{"formula": "gaseous NbCl5(thf)", "case": "name: pentachloro(tetrahydrofuran)niobium", "xc": "G0W0@ωB97X-D3(BJ)//ωB97X-D3(BJ)", "remark": "not checked against measurements", "binding energy of occupied level 7 counted down from the HOMO, degenerate levels counted once [eV]": 13.0, "binding energy of occupied level 8 counted down from the HOMO, degenerate levels counted once [eV]": 13.0, "binding energy of occupied level 9 counted down from the HOMO, degenerate levels counted once [eV]": 13.0, "binding energy of occupied level 10 counted down from the HOMO, degenerate levels counted once [eV]": 13.1, "binding energy of occupied level 11 counted down from the HOMO, degenerate levels counted once [eV]": 13.4, "binding energy of occupied level 12 counted down from the HOMO, degenerate levels counted once [eV]": 13.4}
{"formula": "gaseous TiF4(PH3)", "case": "name: tetrafluoro(phosphine)titanium", "xc": "G0W0@ωB97X-D3(BJ)//ωB97X-D3(BJ)", "remark": "not checked against measurements", "binding energy of occupied level 7 counted down from the HOMO, degenerate levels counted once [eV]": 16.3, "binding energy of occupied level 8 counted down from the HOMO, degenerate levels counted once [eV]": 22.2, "binding energy of occupied level 9 counted down from the HOMO, degenerate levels counted once [eV]": 35.9}
{"formula": "gaseous CHClI", "case": "name: chloroiodomethyl radical", "xc": "G0W0@ωB97X-D3(BJ)//ωB97X-D3(BJ)", "remark": "not checked against measurements", "binding energy of occupied level 7 counted down from the HOMO, degenerate levels counted once [eV]": 14.4, "binding energy of occupied level 8 counted down from the HOMO, degenerate levels counted once [eV]": 15.9, "binding energy of occupied level 9 counted down from the HOMO, degenerate levels counted once [eV]": 16.1, "binding energy of occupied level 10 counted down from the HOMO, degenerate levels counted once [eV]": 19.6, "binding energy of occupied level 11 counted down from the HOMO, degenerate levels counted once [eV]": 20.2, "binding energy of occupied level 12 counted down from the HOMO, degenerate levels counted once [eV]": 22.7}
{"formula": "gaseous CrO2(OiPr)2", "case": "name: diisopropoxodioxochromium", "xc": "G0W0@ωB97X-D3(BJ)//ωB97X-D3(BJ)", "remark": "not checked against measurements", "binding energy of occupied level 7 counted down from the HOMO, degenerate levels counted once [eV]": 13.2, "binding energy of occupied level 8 counted down from the HOMO, degenerate levels counted once [eV]": 13.4, "binding energy of occupied level 9 counted down from the HOMO, degenerate levels counted once [eV]": 13.8, "binding energy of occupied level 10 counted down from the HOMO, degenerate levels counted once [eV]": 14.0, "binding energy of occupied level 11 counted down from the HOMO, degenerate levels counted once [eV]": 14.1, "binding energy of occupied level 12 counted down from the HOMO, degenerate levels counted once [eV]": 14.5}
{"formula": "gaseous ZrCl3(OiPr)", "case": "name: trichloro(isopropoxo)zirconium", "xc": "G0W0@ωB97X-D3(BJ)//ωB97X-D3(BJ)", "remark": "not checked against measurements", "binding energy of occupied level 7 counted down from the HOMO, degenerate levels counted once [eV]": 13.6, "binding energy of occupied level 8 counted down from the HOMO, degenerate levels counted once [eV]": 13.8, "binding energy of occupied level 9 counted down from the HOMO, degenerate levels counted once [eV]": 14.3, "binding energy of occupied level 10 counted down from the HOMO, degenerate levels counted once [eV]": 14.5, "binding energy of occupied level 11 counted down from the HOMO, degenerate levels counted once [eV]": 15.6, "binding energy of occupied level 12 counted down from the HOMO, degenerate levels counted once [eV]": 16.2}
{"formula": "gaseous TaF4(OtBu)", "case": "name: (tert-butoxo)tetrafluorotantalum", "xc": "G0W0@ωB97X-D3(BJ)//ωB97X-D3(BJ)", "remark": "not checked against measurements", "binding energy of occupied level 7 counted down from the HOMO, degenerate levels counted once [eV]": 14.6, "binding energy of occupied level 8 counted down from the HOMO, degenerate levels counted once [eV]": 14.8, "binding energy of occupied level 9 counted down from the HOMO, degenerate levels counted once [eV]": 15.0, "binding energy of occupied level 10 counted down from the HOMO, degenerate levels counted once [eV]": 15.2, "binding energy of occupied level 11 counted down from the HOMO, degenerate levels counted once [eV]": 15.5, "binding energy of occupied level 12 counted down from the HOMO, degenerate levels counted once [eV]": 16.0}
{"formula": "gaseous AuCl(PH3)", "case": "name: chloro(phosphine)gold", "xc": "G0W0@ωB97X-D3(BJ)//ωB97X-D3(BJ)", "remark": "not checked against measurements", "binding energy of occupied level 7 counted down from the HOMO, degenerate levels counted once [eV]": 15.7, "binding energy of occupied level 8 counted down from the HOMO, degenerate levels counted once [eV]": 22.9, "binding energy of occupied level 9 counted down from the HOMO, degenerate levels counted once [eV]": 23.3}
{"formula": "gaseous Si(NH2)(OMe)2", "case": "name: amidodimethoxosilicon", "xc": "G0W0@ωB97X-D3(BJ)//ωB97X-D3(BJ)", "remark": "not checked against measurements", "binding energy of occupied level 7 counted down from the HOMO, degenerate levels counted once [eV]": 12.2, "binding energy of occupied level 8 counted down from the HOMO, degenerate levels counted once [eV]": 12.3, "binding energy of occupied level 9 counted down from the HOMO, degenerate levels counted once [eV]": 14.6, "binding energy of occupied level 10 counted down from the HOMO, degenerate levels counted once [eV]": 15.3, "binding energy of occupied level 11 counted down from the HOMO, degenerate levels counted once [eV]": 15.6, "binding energy of occupied level 12 counted down from the HOMO, degenerate levels counted once [eV]": 15.9}
{"formula": "gaseous SiFCl2I", "case": "name: dichlorofluoroiodosilane", "xc": "G0W0@ωB97X-D3(BJ)//ωB97X-D3(BJ)", "binding energy of occupied level 7 counted down from the HOMO, degenerate levels counted once [eV]": 14.6, "binding energy of occupied level 8 counted down from the HOMO, degenerate levels counted once [eV]": 16.7, "binding energy of occupied level 9 counted down from the HOMO, degenerate levels counted once [eV]": 16.9, "binding energy of occupied level 10 counted down from the HOMO, degenerate levels counted once [eV]": 19.2}
{"formula": "gaseous RhCp(PMe3)", "case": "name: (cyclopentadienyl)(trimethylphosphine)rhodium", "xc": "G0W0@ωB97X-D3(BJ)//ωB97X-D3(BJ)", "remark": "not checked against measurements; a ground state's spin is unsure", "binding energy of occupied level 7 counted down from the HOMO, degenerate levels counted once [eV]": 8.2, "binding energy of occupied level 8 counted down from the HOMO, degenerate levels counted once [eV]": 8.4, "binding energy of occupied level 9 counted down from the HOMO, degenerate levels counted once [eV]": 8.7, "binding energy of occupied level 10 counted down from the HOMO, degenerate levels counted once [eV]": 9.1, "binding energy of occupied level 11 counted down from the HOMO, degenerate levels counted once [eV]": 9.9, "binding energy of occupied level 12 counted down from the HOMO, degenerate levels counted once [eV]": 10.2}
{"formula": "gaseous NbO(OMe)2", "case": "name: dimethoxooxoniobium", "xc": "G0W0@ωB97X-D3(BJ)//ωB97X-D3(BJ)", "remark": "not checked against measurements", "binding energy of occupied level 7 counted down from the HOMO, degenerate levels counted once [eV]": 15.6, "binding energy of occupied level 8 counted down from the HOMO, degenerate levels counted once [eV]": 15.6, "binding energy of occupied level 9 counted down from the HOMO, degenerate levels counted once [eV]": 15.8, "binding energy of occupied level 10 counted down from the HOMO, degenerate levels counted once [eV]": 15.9, "binding energy of occupied level 11 counted down from the HOMO, degenerate levels counted once [eV]": 16.1, "binding energy of occupied level 12 counted down from the HOMO, degenerate levels counted once [eV]": 22.3}
{"formula": "gaseous Mn(EtCp)", "case": "name: (ethylcyclopentadienyl)manganese", "xc": "G0W0@ωB97X-D3(BJ)//ωB97X-D3(BJ)", "remark": "not checked against measurements", "binding energy of occupied level 7 counted down from the HOMO, degenerate levels counted once [eV]": 12.1, "binding energy of occupied level 8 counted down from the HOMO, degenerate levels counted once [eV]": 12.2, "binding energy of occupied level 9 counted down from the HOMO, degenerate levels counted once [eV]": 12.2, "binding energy of occupied level 10 counted down from the HOMO, degenerate levels counted once [eV]": 12.3, "binding energy of occupied level 11 counted down from the HOMO, degenerate levels counted once [eV]": 12.4, "binding energy of occupied level 12 counted down from the HOMO, degenerate levels counted once [eV]": 12.8}
{"formula": "gaseous ReO2Cl2", "case": "name: dichlorodioxorhenium", "xc": "G0W0@ωB97X-D3(BJ)//ωB97X-D3(BJ)", "remark": "not checked against measurements", "binding energy of occupied level 7 counted down from the HOMO, degenerate levels counted once [eV]": 13.3, "binding energy of occupied level 8 counted down from the HOMO, degenerate levels counted once [eV]": 13.4, "binding energy of occupied level 9 counted down from the HOMO, degenerate levels counted once [eV]": 14.4, "binding energy of occupied level 10 counted down from the HOMO, degenerate levels counted once [eV]": 14.8, "binding energy of occupied level 11 counted down from the HOMO, degenerate levels counted once [eV]": 14.9, "binding energy of occupied level 12 counted down from the HOMO, degenerate levels counted once [eV]": 15.1}
{"formula": "gaseous RuCl2", "case": "name: ruthenium dichloride", "xc": "G0W0@ωB97X-D3(BJ)//ωB97X-D3(BJ)", "remark": "not checked against measurements", "binding energy of occupied level 7 counted down from the HOMO, degenerate levels counted once [eV]": 12.1, "binding energy of occupied level 8 counted down from the HOMO, degenerate levels counted once [eV]": 12.5, "binding energy of occupied level 9 counted down from the HOMO, degenerate levels counted once [eV]": 12.9, "binding energy of occupied level 10 counted down from the HOMO, degenerate levels counted once [eV]": 13.9, "binding energy of occupied level 11 counted down from the HOMO, degenerate levels counted once [eV]": 14.1, "binding energy of occupied level 12 counted down from the HOMO, degenerate levels counted once [eV]": 15.1}
{"formula": "gaseous BCl3(py)", "case": "name: trichloro(pyridine)boron", "xc": "G0W0@ωB97X-D3(BJ)//ωB97X-D3(BJ)", "binding energy of occupied level 7 counted down from the HOMO, degenerate levels counted once [eV]": 13.6, "binding energy of occupied level 8 counted down from the HOMO, degenerate levels counted once [eV]": 13.8, "binding energy of occupied level 9 counted down from the HOMO, degenerate levels counted once [eV]": 14.5, "binding energy of occupied level 10 counted down from the HOMO, degenerate levels counted once [eV]": 15.4, "binding energy of occupied level 11 counted down from the HOMO, degenerate levels counted once [eV]": 15.6, "binding energy of occupied level 12 counted down from the HOMO, degenerate levels counted once [eV]": 16.3}
{"formula": "gaseous WCl5(OiPr)", "case": "name: pentachloro(isopropoxo)tungsten", "xc": "G0W0@ωB97X-D3(BJ)//ωB97X-D3(BJ)", "remark": "not checked against measurements", "binding energy of occupied level 7 counted down from the HOMO, degenerate levels counted once [eV]": 13.9, "binding energy of occupied level 8 counted down from the HOMO, degenerate levels counted once [eV]": 14.5, "binding energy of occupied level 9 counted down from the HOMO, degenerate levels counted once [eV]": 14.6, "binding energy of occupied level 10 counted down from the HOMO, degenerate levels counted once [eV]": 14.8, "binding energy of occupied level 11 counted down from the HOMO, degenerate levels counted once [eV]": 14.8, "binding energy of occupied level 12 counted down from the HOMO, degenerate levels counted once [eV]": 15.0}
{"formula": "gaseous YCl2(NCO)", "case": "name: dichloro(isocyanato)yttrium", "xc": "G0W0@ωB97X-D3(BJ)//ωB97X-D3(BJ)", "remark": "not checked against measurements", "binding energy of occupied level 7 counted down from the HOMO, degenerate levels counted once [eV]": 15.8, "binding energy of occupied level 8 counted down from the HOMO, degenerate levels counted once [eV]": 17.5, "binding energy of occupied level 9 counted down from the HOMO, degenerate levels counted once [eV]": 24.1, "binding energy of occupied level 10 counted down from the HOMO, degenerate levels counted once [eV]": 28.2, "binding energy of occupied level 11 counted down from the HOMO, degenerate levels counted once [eV]": 33.8, "binding energy of occupied level 12 counted down from the HOMO, degenerate levels counted once [eV]": 34.2}
{"formula": "gaseous TiCl(OH)2", "case": "name: chlorodihydroxotitanium", "xc": "G0W0@ωB97X-D3(BJ)//ωB97X-D3(BJ)", "remark": "not checked against measurements", "binding energy of occupied level 7 counted down from the HOMO, degenerate levels counted once [eV]": 12.9, "binding energy of occupied level 8 counted down from the HOMO, degenerate levels counted once [eV]": 17.1, "binding energy of occupied level 9 counted down from the HOMO, degenerate levels counted once [eV]": 17.6, "binding energy of occupied level 10 counted down from the HOMO, degenerate levels counted once [eV]": 23.8, "binding energy of occupied level 11 counted down from the HOMO, degenerate levels counted once [eV]": 30.6}
{"formula": "gaseous AlMe(SH)", "case": "name: methyl(sulfanyl)aluminium", "xc": "G0W0@ωB97X-D3(BJ)//ωB97X-D3(BJ)", "remark": "not checked against measurements", "binding energy of occupied level 7 counted down from the HOMO, degenerate levels counted once [eV]": 14.1, "binding energy of occupied level 8 counted down from the HOMO, degenerate levels counted once [eV]": 14.5, "binding energy of occupied level 9 counted down from the HOMO, degenerate levels counted once [eV]": 22.1, "binding energy of occupied level 10 counted down from the HOMO, degenerate levels counted once [eV]": 22.2}
{"formula": "gaseous Si(OMe)", "case": "name: methoxosilicon", "xc": "G0W0@ωB97X-D3(BJ)//ωB97X-D3(BJ)", "remark": "not checked against measurements", "binding energy of occupied level 7 counted down from the HOMO, degenerate levels counted once [eV]": 16.0, "binding energy of occupied level 8 counted down from the HOMO, degenerate levels counted once [eV]": 16.1, "binding energy of occupied level 9 counted down from the HOMO, degenerate levels counted once [eV]": 17.6, "binding energy of occupied level 10 counted down from the HOMO, degenerate levels counted once [eV]": 23.0, "binding energy of occupied level 11 counted down from the HOMO, degenerate levels counted once [eV]": 31.5}
{"formula": "gaseous Cr(PF3)3", "case": "name: tris(trifluorophosphine)chromium", "xc": "G0W0@ωB97X-D3(BJ)//ωB97X-D3(BJ)", "remark": "not checked against measurements; a ground state's spin is unsure", "binding energy of occupied level 7 counted down from the HOMO, degenerate levels counted once [eV]": 12.7, "binding energy of occupied level 8 counted down from the HOMO, degenerate levels counted once [eV]": 12.7, "binding energy of occupied level 9 counted down from the HOMO, degenerate levels counted once [eV]": 13.7, "binding energy of occupied level 10 counted down from the HOMO, degenerate levels counted once [eV]": 14.1, "binding energy of occupied level 11 counted down from the HOMO, degenerate levels counted once [eV]": 15.5, "binding energy of occupied level 12 counted down from the HOMO, degenerate levels counted once [eV]": 15.9}
{"formula": "gaseous GeCl3(OSiH3)", "case": "name: trichloro(siloxy)germane", "xc": "G0W0@ωB97X-D3(BJ)//ωB97X-D3(BJ)", "binding energy of occupied level 7 counted down from the HOMO, degenerate levels counted once [eV]": 15.5, "binding energy of occupied level 8 counted down from the HOMO, degenerate levels counted once [eV]": 17.8, "binding energy of occupied level 9 counted down from the HOMO, degenerate levels counted once [eV]": 19.6}
{"formula": "gaseous SiEt(NMe2)", "case": "name: (dimethylamido)(ethyl)silicon", "xc": "G0W0@ωB97X-D3(BJ)//ωB97X-D3(BJ)", "binding energy of occupied level 7 counted down from the HOMO, degenerate levels counted once [eV]": 13.7, "binding energy of occupied level 8 counted down from the HOMO, degenerate levels counted once [eV]": 14.1, "binding energy of occupied level 9 counted down from the HOMO, degenerate levels counted once [eV]": 15.1, "binding energy of occupied level 10 counted down from the HOMO, degenerate levels counted once [eV]": 15.5, "binding energy of occupied level 11 counted down from the HOMO, degenerate levels counted once [eV]": 15.8, "binding energy of occupied level 12 counted down from the HOMO, degenerate levels counted once [eV]": 16.8}
{"formula": "gaseous RuCpEt(CO)", "case": "name: carbonyl(cyclopentadienyl)(ethyl)ruthenium", "xc": "G0W0@ωB97X-D3(BJ)//ωB97X-D3(BJ)", "remark": "not checked against measurements", "binding energy of occupied level 7 counted down from the HOMO, degenerate levels counted once [eV]": 12.7, "binding energy of occupied level 8 counted down from the HOMO, degenerate levels counted once [eV]": 13.2, "binding energy of occupied level 9 counted down from the HOMO, degenerate levels counted once [eV]": 13.7, "binding energy of occupied level 10 counted down from the HOMO, degenerate levels counted once [eV]": 13.9, "binding energy of occupied level 11 counted down from the HOMO, degenerate levels counted once [eV]": 14.2, "binding energy of occupied level 12 counted down from the HOMO, degenerate levels counted once [eV]": 14.6}
{"formula": "gaseous AuBr3", "case": "name: gold tribromide", "xc": "G0W0@ωB97X-D3(BJ)//ωB97X-D3(BJ)", "remark": "not checked against measurements", "binding energy of occupied level 7 counted down from the HOMO, degenerate levels counted once [eV]": 12.0, "binding energy of occupied level 8 counted down from the HOMO, degenerate levels counted once [eV]": 12.6, "binding energy of occupied level 9 counted down from the HOMO, degenerate levels counted once [eV]": 14.3, "binding energy of occupied level 10 counted down from the HOMO, degenerate levels counted once [eV]": 14.9, "binding energy of occupied level 11 counted down from the HOMO, degenerate levels counted once [eV]": 15.2, "binding energy of occupied level 12 counted down from the HOMO, degenerate levels counted once [eV]": 15.2}
{"formula": "gaseous MnS", "case": "name: manganese monosulfide", "xc": "G0W0@ωB97X-D3(BJ)//ωB97X-D3(BJ)", "remark": "not checked against measurements", "binding energy of occupied level 7 counted down from the HOMO, degenerate levels counted once [eV]": 18.9, "binding energy of occupied level 8 counted down from the HOMO, degenerate levels counted once [eV]": 19.0}
{"formula": "gaseous Cr(CO)4(CNMe)", "case": "name: tetracarbonyl(methyl isocyanide)chromium", "xc": "G0W0@ωB97X-D3(BJ)//ωB97X-D3(BJ)", "remark": "not checked against measurements", "binding energy of occupied level 7 counted down from the HOMO, degenerate levels counted once [eV]": 13.6, "binding energy of occupied level 8 counted down from the HOMO, degenerate levels counted once [eV]": 13.7, "binding energy of occupied level 9 counted down from the HOMO, degenerate levels counted once [eV]": 14.6, "binding energy of occupied level 10 counted down from the HOMO, degenerate levels counted once [eV]": 14.9, "binding energy of occupied level 11 counted down from the HOMO, degenerate levels counted once [eV]": 15.3, "binding energy of occupied level 12 counted down from the HOMO, degenerate levels counted once [eV]": 15.9}
{"formula": "gaseous BH(iPr)2", "case": "name: diisopropylborane", "xc": "G0W0@ωB97X-D3(BJ)//ωB97X-D3(BJ)", "binding energy of occupied level 7 counted down from the HOMO, degenerate levels counted once [eV]": 14.1, "binding energy of occupied level 8 counted down from the HOMO, degenerate levels counted once [eV]": 14.9, "binding energy of occupied level 9 counted down from the HOMO, degenerate levels counted once [eV]": 15.5, "binding energy of occupied level 10 counted down from the HOMO, degenerate levels counted once [eV]": 16.8, "binding energy of occupied level 11 counted down from the HOMO, degenerate levels counted once [eV]": 18.9, "binding energy of occupied level 12 counted down from the HOMO, degenerate levels counted once [eV]": 19.9}
{"formula": "gaseous Se(CF3)", "case": "name: (trifluoromethyl)selenium", "xc": "G0W0@ωB97X-D3(BJ)//ωB97X-D3(BJ)", "remark": "not checked against measurements", "binding energy of occupied level 7 counted down from the HOMO, degenerate levels counted once [eV]": 16.2, "binding energy of occupied level 8 counted down from the HOMO, degenerate levels counted once [eV]": 17.2, "binding energy of occupied level 9 counted down from the HOMO, degenerate levels counted once [eV]": 18.7, "binding energy of occupied level 10 counted down from the HOMO, degenerate levels counted once [eV]": 19.0, "binding energy of occupied level 11 counted down from the HOMO, degenerate levels counted once [eV]": 20.6, "binding energy of occupied level 12 counted down from the HOMO, degenerate levels counted once [eV]": 22.4}
{"formula": "gaseous ZnMe", "case": "name: methylzinc", "xc": "G0W0@ωB97X-D3(BJ)//ωB97X-D3(BJ)", "remark": "not checked against measurements", "binding energy of occupied level 7 counted down from the HOMO, degenerate levels counted once [eV]": 21.8}
{"formula": "gaseous HfCl4(C2H4)", "case": "name: tetrachloro(ethylene)hafnium", "xc": "G0W0@ωB97X-D3(BJ)//ωB97X-D3(BJ)", "remark": "not checked against measurements", "binding energy of occupied level 7 counted down from the HOMO, degenerate levels counted once [eV]": 14.1, "binding energy of occupied level 8 counted down from the HOMO, degenerate levels counted once [eV]": 14.1, "binding energy of occupied level 9 counted down from the HOMO, degenerate levels counted once [eV]": 15.9, "binding energy of occupied level 10 counted down from the HOMO, degenerate levels counted once [eV]": 17.4, "binding energy of occupied level 11 counted down from the HOMO, degenerate levels counted once [eV]": 20.6, "binding energy of occupied level 12 counted down from the HOMO, degenerate levels counted once [eV]": 24.5}
{"formula": "gaseous LaCl3(CO)", "case": "name: carbonyltrichlorolanthanum", "xc": "G0W0@ωB97X-D3(BJ)//ωB97X-D3(BJ)", "remark": "not checked against measurements", "binding energy of occupied level 7 counted down from the HOMO, degenerate levels counted once [eV]": 23.1, "binding energy of occupied level 8 counted down from the HOMO, degenerate levels counted once [eV]": 23.7, "binding energy of occupied level 9 counted down from the HOMO, degenerate levels counted once [eV]": 27.1, "binding energy of occupied level 10 counted down from the HOMO, degenerate levels counted once [eV]": 27.3, "binding energy of occupied level 11 counted down from the HOMO, degenerate levels counted once [eV]": 37.2}